PBEsol ΔSCF on r2SCAN+rVV10 geometries predicts that a surface Si atom (bonded to 4 O, and to N of the adsorbate; 1.0 Å below the adsorbate-free surface's top heavy atom) beside intact adsorbed Sn(NMe2)4 on dried amorphous SiO2, with strained, exposed Si and 1.4 free OH per nm² (coverage 0.69 per nm²) (remark: its lab check passed, but had no case like this; one small patch, and a learned potential made the glass; the surface is metastable, as it has a lower form) has a Si 2p3/2 binding energy (referenced to the vacuum level of the adsorbate-free surface, calibrated to one measured line) of 108.33 eV and a ΔEB(Si 2p3/2) relative to the substrate line of -0.24 eV.
rev-vdW-DF2 predicts that cyclo[C(CH3)CH2CH2CH2CH2] on Al-terminated D0₂₃-type ZrAl3(110) has an adsorbate net charge from Bader charge analysis of -0.76 e, a Δφ on adsorption at 1.47 nm² per adsorbate of -0.02 eV and a harmonic ν_max of the adsorbate of 2992 cm⁻¹.
harmonic transition-state theory on optB88-vdW//rev-vdW-DF2 predicts that the reaction Ir(MeCp)(cod)* → Ir(cyclo[C(CH2)CHCHCHCH])(cod)* + H* on Ir(211) precovered with 5.5 H per nm² (1.82 nm² cell, cod: 1,5-cyclooctadiene) (remark: the same calculation in rev-vdW-DF2 missed its lab check on clean surfaces' barriers; an adsorbate's ring lies on the surface, and has nearly left its metal; the barrier may be far too high, as the path may not begin at the reactant's lowest pose; may be too fast, as any rise to the separated fragments isn't counted) has a log10 of the forward rate coefficient in s⁻¹ at 200 °C of 3.4, a log10 of the forward rate coefficient in s⁻¹ at 300 °C of 4.9 and a log10 of the forward rate coefficient in s⁻¹ at 400 °C of 6.0.
HSE06 hybrid DFT gives Sc on Ga's site next to a vacancy of N in wurtzite GaN (P63mc) (charge +2, spin 1/2, about Cs symmetry, nucleus: Ga with 4 N at 1.93 to 2.00 Å, 5.52 Å from the atom with the most spin, mean of 2 alike) (remark: rough, as it's sensitive to the k-mesh; the isotropic part lacks core polarization) a principal value of A(⁶⁹Ga) closest to zero of 24.2 MHz, a ⁶⁹Ga A-tensor eigenvalue of intermediate magnitude of 24.5 MHz and a ⁶⁹Ga principal hyperfine coupling constant (largest in magnitude) of 30.4 MHz.
r2SCAN-D4//ωB97X-D3(BJ) gives the prereactive complex in the gas-phase abstraction reaction of Ga(C2H5)3 with NH2 forming Ga(CH3CH)(C2H5)2 and NH3 (multiplicity = 2) (remark: not checked against measurements) a relative enthalpy at 298 K (vs. separated reactants) of -130.0 kJ mol⁻¹.
HSE06 hybrid DFT predicts that S on C's site next to a vacancy of Si in 4H-SiC (P63mc) (4H polytype, charge +1, spin 3/2, on the hexagonal site of Si and the quasi-cubic site of C, about Cs symmetry, nucleus: Si with 4 C at 1.85 to 1.90 Å, 1.85 Å from the atom with the most spin, mean of 2 alike) (remark: a state with opposed spins is lower; the ground state is unsure; the isotropic part lacks core polarization) has a weakest principal silicon-29 hyperfine coupling of 10.5 MHz, a ²⁹Si hyperfine parameter A2 (principal values ordered by magnitude) of 10.8 MHz and a largest-magnitude principal value of the ²⁹Si hyperfine tensor of 11.1 MHz.
RPBE//r2SCAN+rVV10 predicts that the etch step (*Ge)GeHF2 + HCl(g) → *GeH + GeHClF2(g) (HCl breaking the last Ge-Ge back bond) on Ge(111) with a single hydrogen atom chemisorbed on each first-layer germanium atom (1.25 nm² surface cell) (remark: r2SCAN+rVV10 missed its lab check on barriers) has a barrier height ΔE‡ above the adsorbed pre-reaction complex of 1.81 eV, an energy of the transition state with respect to the infinitely separated reactants of 1.78 eV and a reverse activation energy relative to the adsorbed products of 1.87 eV.
transition-state theory with Eckart tunneling on PBE0-D3(BJ)//ωB97X-D3(BJ) gives Ta(CH3O)5 + Si2H6 → TaH(CH3O)4 + CH3OSiH2SiH3 (gas-phase ligand exchange) (remark: not checked against measurements) a decadic logarithm of the reaction rate constant in cm³ per molecule per second at 100 °C in the high-pressure limit of -19.2, a decadic logarithm of the reaction rate constant in cm³ per molecule per second at 200 °C in the high-pressure limit of -18.5, a decadic logarithm of the reaction rate constant in cm³ per molecule per second at 300 °C in the high-pressure limit of -18.0 and a decadic logarithm of the reaction rate constant in cm³ per molecule per second at 400 °C in the high-pressure limit of -17.6.
r2SCAN meta-GGA predicts that rutile GeO2 (P42/mnm) with Mo on 4.17% of the Ge sites (1.5×10²¹ cm⁻³) (periodic array of neutral dopants, at the undoped r2SCAN lattice, no spin-orbit coupling) (remark: not checked against measurements) has a calculated Ē(lowest majority-spin Mo d gap level) − E_VBM of 0.99 eV, a calculated bottom of the lowest majority-spin Mo d level in the gap (above the valence band edge) of 0.98 eV, a calculated top of the lowest majority-spin Mo d-derived in-gap level above the valence band maximum of 1.00 eV, a filling of the lowest spin-majority Mo d state in the bandgap of 100 % and a share on Mo of the lowest majority-spin Mo d level in the gap of 79 %.
DD-r2SCAN gives the iron interstitial in alpha-Al2O3 (spin-polarized, total moment 0 μB at charge state +2 and 1 μB at charge state +1, not the lowest-energy structure but a metastable one at charge state +1) (remark: the spin is unsure; a lower electronic state was found) an E(2+/+) - E_VBM of 5.99 eV and an E_CBM - E(2+/+) of 4.16 eV.
HSE06 hybrid DFT predicts that a Ge vacancy near the interface of SiO2 on relaxed Si0.25Ge0.75(001) (9.0 Å into the Si0.25Ge0.75 from interface 2, at a site bonded to 3 Ge + 1 Si) (remark: one site in one model; a nearby site is lower; a lower state of another sort isn't counted; not converged with the cell's size; this method missed its lab check) has a vertical CTL from q = -1 to q = -2 with respect to the Si0.25Ge0.75 VBM of 0.67 eV, a lattice relaxation energy following the vertical -1 → -2 transition of 0.30 eV, a vertical CTL from q = -2 to q = -1 with respect to the Si0.25Ge0.75 VBM of 0.19 eV, a lattice relaxation energy following the vertical -2 → -1 transition of 0.18 eV and a mass-weighted displacement ΔQ between charge states -1 and -2 of 7.7 amu^½ Å.
RPBE on r2SCAN geometries gives substitutional Zr on the Ni site in amorphous Ni60Nb40 (average over sites) (remark: not checked against measurements; a learned potential made the glass; only 2 sites gave a value) a site-substitution energy against elemental bulk Zr and Ni of 0.99 eV.
transition-state theory with Eckart tunneling on CCSD(T)//ωB97X-D3(BJ) predicts that SiH2ClOH + H2O → SiH2(OH)2 + HCl (gas-phase protonolysis) (remark: the same calculation in ωB97M-V missed its lab check on rates) has a decadic logarithm of the reaction rate constant in cm³ per molecule per second at 100 °C in the high-pressure limit of -24.5, a decadic logarithm of the reaction rate constant in cm³ per molecule per second at 200 °C in the high-pressure limit of -22.3, a decadic logarithm of the reaction rate constant in cm³ per molecule per second at 300 °C in the high-pressure limit of -20.8 and a decadic logarithm of the reaction rate constant in cm³ per molecule per second at 400 °C in the high-pressure limit of -19.8.
r2SCAN+rVV10 gives the reaction BH2* → BH* + H* (decomposition of an adsorbed fragment; the group's H moves to a surface C atom that is bonded to its site) at two bonded surface atoms (C-BH2 and bare C) on otherwise H-terminated C(110) diamond surface (1.07 nm² supercell) (remark: its k-points omit Γ, so the gap may be too wide; the surface rearranged as it relaxed) a calculated E_LUMO − E_HOMO of the thin slab before the step (surface states counted) of 1.81 eV.
r2SCAN meta-GGA gives an O atom (bonded to 4 In at 2.09 to 2.45 Å) in In2O3 in the amorphous state (pristine structure from quench run 7) (remark: such values missed their lab check; a learned potential made the glass; the sign means little, as η is near 1) a C_Q(¹⁷O) of -2.77 MHz and a ηQ of 0.94.
r2SCAN meta-GGA predicts that the carbon interstitial complexed with a substitutional platinum dopant in Si (spin-polarized, total moment 1 μB at charge state +1 and 0 μB at charge state 0, not the lowest-energy structure but a metastable one at charge state +1) (remark: the same atoms are lower as another defect; the spin is unsure; such energies were too low in their lab check) has a vertical luminescence energy for conduction-band electron capture, initial defect charge +1 of 0.69 eV and a vertical photoionization energy for hole emission from charge state +1 of 0.08 eV.
HSE06-D3(BJ)//r2SCAN+rVV10 gives the etch step *Al + *OH + HI(g) → *Al-I + H2O(g) (HI turning OH into H2O) on AlN(0001), with OH on three in four of the top Al atoms and H2O on the rest (1.00 nm² cell) (remark: one edge is a state of the slab's back; other bonds change too; the polar slab has an unscreened field; the surface is metastable, as it has a lower form) a calculated thin-slab E_gap incl. surface states after reaction and desorption of any volatile product of 3.08 eV, a position of the slab's highest occupied electronic level after the step and loss of any gaseous product (vacuum level set to zero) of -6.92 eV and a vacuum-aligned lowest unoccupied level of the product slab, free of gaseous products of -3.84 eV.
a mean-field microkinetic model on optB88-vdW//rev-vdW-DF2 (worse than guessing on published processes) predicts that thermal ALD of Ti5Si3 on Si/Ti-terminated Ti5Si3(0001) from Ti(CH3CH(CH3)O)4, then SiCl4, then H2 (doses: 10 Pa for 2 s then 100 Pa for 10 s then 100 Pa for 10 s, with 5 s purges) (remark: this model missed its lab check; the model has no sink for the precursor's carbon, so any that stays limits growth; some by-products' volatility is assumed; etching; that may be false, as this functional puts deposition too far uphill) has a net growth per cycle (GPC) of Si at 300 °C of -1.4 atoms/nm² and a net growth per cycle (GPC) of Ti at 300 °C of -2.3 atoms/nm².
RPBE on r2SCAN geometries predicts that vacancy-mediated migration of germanium in MoP (P-6m2, No. 187) (P-site substitutional–vacancy pair, vacancy also on the P site) (remark: not checked against measurements) has an Eb(solute–vacancy), with Eb > 0 for attraction of 0.01 eV.
optB86b-vdW predicts that a 4-layer stack of MoS2 in AbA BcB AbA BaB stacking (sites lettered from the bottom, anions in capitals) (remark: not checked against measurements; this method probably binds layers somewhat too strongly) has a layer-layer binding energy per vdW interface of 25.26 meV/Å^2.
RPBE predicts that a single Ru adatom at an A step (square microfacet) of Ru(0001) whose edge carries Ni in every third site (remark: the same calculation in r2SCAN+rVV10 missed its lab check on barriers; functionals disagree on its spin; the added element's arrangement is assumed) has an upper-terrace surface diffusion activation energy, hop mechanism of 0.730 eV, an Ed for hopping along the lower side of the step edge of 1.345 eV, an activation energy for hopping down over the step edge, starting at the upper edge of 0.841 eV, an additional step-edge barrier for hopping down, taken as descent saddle energy minus terrace saddle energy of 0.398 eV, a push-out barrier for step descent, from the upper edge of 0.557 eV and an Ehrlich-Schwoebel (ES) barrier, exchange mechanism, as descent saddle minus terrace saddle of 0.113 eV.
optB88-vdW on rev-vdW-DF2 geometries gives an ordered monolayer of the amine C10H6F17N (R-NH2 → RNH2*, R = 1H,1H,2H,2H-perfluorodecyl) on clean rutile GeO2(110) (coverage 3.74 molecules nm⁻², 2 per surface cell) (remark: not checked against measurements; sensitive to the slab's thickness) a monolayer formation energy per molecule from the uncoated substrate and the vapor (negative values favorable) of -2.68 eV.
PBEsol ΔSCF on r2SCAN+rVV10 geometries predicts that a C atom (in C16H41HfN4; bonded to 3 H and C; one of 8 alike) of reacted Hf(NEt2)4 (turned into C16H41HfN4 (with H from the slab, on O)) on hydroxylated monoclinic HfO2 (-111) facet with 2.3 terminal OH and 2.3 μ-OH groups per nm² (at a coverage of 0.57/nm²) (remark: its lab check passed, but had no case like this; other products may be lower) has a C 1s binding energy (referenced to the vacuum level of the adsorbate-free surface, calibrated to one measured line) of 289.32 eV.
r2SCAN+rVV10 predicts that one triplet O2 molecule in amorphous MgAl2O4 (at one cell's bottleneck, in a ring of 5 Al and 5 O atoms, centred 1.21 Å from the nearest atom of the undisturbed glass, closest contact O to Al 2.15 Å, at the transition state) (remark: a learned potential made the glass; bonds of the glass change; the search can miss sites where the gas takes an electron or reacts; for the intact gas, which may also react with the glass; the gas is partly an ion, which semilocal DFT favours; a lower path may be missing) has a maximum guest harmonic frequency in the frozen-host approximation of 1270 cm⁻¹, a harmonic vibrational frequency of the guest's 2nd highest mode with the glass atoms frozen of 330 cm⁻¹, a 3rd highest guest harmonic frequency in the frozen-host approximation of 300 cm⁻¹, a 4th highest harmonic frequency from the guest-only partial Hessian of 260 cm⁻¹ and a 5th highest harmonic frequency from the guest-only partial Hessian of 210 cm⁻¹.
optB88-vdW//rev-vdW-DF2 predicts that the surface reaction N2H4* → NH2NH* + H* on the (111) face of rhodium at an initial methylcyclopentadienyl (MeCp) coverage of 1.9 nm⁻² (surface cell area 1.57 nm²) (remark: not checked against measurements) has a reaction energy for separately adsorbed reactants and products of -0.31 eV.
HSE06 hybrid DFT predicts that an N vacancy near the interface of SiO2 on the polar faces of Al0.25Ga0.75N (3.2 Å into the Al0.25Ga0.75N from interface 2, the N face, (000-1), of Al0.25Ga0.75N against SiO2, at a site bonded to 2 Al + 2 Ga) (remark: one site in one model; includes a wider rearrangement of the stack; not converged with the cell's size; this method missed its lab check) has an effective Hubbard correlation energy U of the defect at charge +2 of 0.08 eV, an effective Hubbard correlation energy U of the defect at charge +1 of 2.28 eV and an effective Hubbard correlation energy U of the defect at charge 0 of 0.02 eV.
ωB97M-V/SMD//B3LYP-D4 gives the aqueous scission of the silicon–nitrogen bond in SiF3-NHCH3 (a molecular model for SiCN) by HF in the presence of H3O⁺ (associative route in 1 M pre-associated etchant with 3 extra explicit solvent waters) (remark: this method missed its lab check) an electronic energy ΔE of the prereaction complex referenced to the free reactants of -31.7 kJ mol⁻¹, a relative electronic energy of the first intermediate (adduct, separated reactants = 0) of -101.5 kJ mol⁻¹, an INT2 (adduct) electronic energy relative to infinitely separated reactants of -161.0 kJ mol⁻¹, a TS3 electronic energy referenced to the free reactants (Si-N bond-breaking and H-transfer step) of -81.9 kJ mol⁻¹ and an electronic energy of the product complex relative to the isolated reactants of -193.0 kJ mol⁻¹.
DD-r2SCAN predicts that a zirconium-on-cadmium substitution in CdTe (spin-polarized, total moment 0 μB at charge state +2 and 1 μB at charge state +1) (remark: from an extrapolated curve; such barriers missed their lab check, and real ones can be far lower) has a classical electron-capture energy barrier from the crossing of the configuration-coordinate curves, initial charge +2 of 0.34 eV.
PW6B95-D3(BJ)//ωB97X-D3(BJ) gives the product complex of the gas-phase abstraction Sc(Me-amd)3 + OH → Sc(CH3NC(CH3)NCH2)(Me-amd)2 + H2O (doublet; Me-amd: N,N'-dimethylacetamidinate) (remark: not checked against measurements) a relative enthalpy at 298 K (vs. separated reactants) of -177.5 kJ mol⁻¹.
PBEsol on r2SCAN geometries predicts that interstitially incorporated Pt in amorphous Si2N2O (charge state 0, averaged over cells) (remark: not checked against measurements; a learned potential made the glass; the guest binds to a flaw of the glass in some cells) has an energy barrier to migrate 10 Å from the most stable site of 2.97 eV.
r2SCAN meta-GGA gives an In atom (neighbours O at 2.11, 2.12, 2.14 and 2.36 Å; H at 1.78 Å; nearest metal Ga at 3.04 Å; 1.78 Å from the defect) at interstitial H (charge -1; as H on metal; nearest metals In at 1.8 Å, In at 2.0 Å, Ga at 2.4 Å, Ga at 3.3 Å and Ga at 3.6 Å) in non-crystalline In-Ga oxide of metal composition In:Ga = 2:1 (remark: such values missed their lab check, which had only other elements; a learned potential made the glass; usually not the lowest form at this charge) a nuclear quadrupole interaction constant C_Q(¹¹⁵In) of -212 MHz and a ηQ of 0.63.
r2SCAN meta-GGA predicts that Br migration by the interstitial mechanism in Pd (Fm-3m) (at the highest saddle for diffusion in three dimensions, Br next to 6 Pd, host Pd displaced off the lattice sites) (remark: run without spin, though r2SCAN would give the crystal moments; rough, from a coarse k-mesh) has a relaxation volume of 32.2 Å³.